{"compound": "Pt-Cu-Al compound PtCu₂Al₃", "space_group": "Fmm2", "system": "under 3 GPa pressure", "method": "DFT (PBEsol)", "near-Fermi-level density of states (DOS, window half-width ≈ 0.2 eV) [states/eV per atom]": 0.350}
{"compound": "Al4N2AsSb", "space_group": "P-42m", "method": "DFT (PBEsol)", "near-Fermi-level density of states (DOS, window half-width ≈ 0.2 eV) [states/eV per atom]": 0.271}
{"compound": "hcp Al", "method": "DFT (LDA)", "near-Fermi-level density of states (DOS, window half-width ≈ 0.2 eV) [states/eV per atom]": 0.404, "Fermi velocity averaged over the Fermi surface [10⁵ m/s]": 15.18}
{"compound": "C40 VSi2", "space_group": "P6422", "system": "-3% uniaxial strain along [11-20]", "method": "DFT (PBE)", "near-Fermi-level density of states (DOS, window half-width ≈ 0.2 eV) [states/eV per atom]": 0.589, "elastic strain energy [meV/atom]": 13.60, "uniaxial stress (tension positive) [GPa]": -11.62}
{"compound": "hafnium zirconium nitride (Hf₃ZrN₄)", "space_group": "Imm2", "method": "DFT (PBE)", "near-Fermi-level density of states (DOS, window half-width ≈ 0.2 eV) [states/eV per atom]": 0.244}
{"compound": "Re-Mn-Pt-Ga compound ReMnPt₄Ga₂", "space_group": "R3̄m", "method": "DFT (r2SCAN)", "near-Fermi-level density of states (DOS, window half-width ≈ 0.2 eV) [states/eV per atom]": 0.464, "spin polarisation in the vicinity of the Fermi level [%]": 2.85, "largest on-site spin moment [μ_B]": 3.931}
{"compound": "cubic Mg₂Sn", "system": "under 2 GPa pressure", "method": "DFT (PBEsol)", "near-Fermi-level density of states (DOS, window half-width ≈ 0.2 eV) [states/eV per atom]": 0.072}
{"compound": "Ag-Cu-Sn compound AgCu₂Sn", "space_group": "P6̄m2", "system": "+1.6% equibiaxial strain in (0001), other strain components zero", "method": "DFT (PBEsol)", "near-Fermi-level density of states (DOS, window half-width ≈ 0.2 eV) [states/eV per atom]": 0.416, "Fermi velocity averaged over the Fermi surface [10⁵ m/s]": 9.305, "elastic strain energy [meV/atom]": 5.474, "direction-averaged in-plane stress σip (positive for tension) [GPa]": 3.121}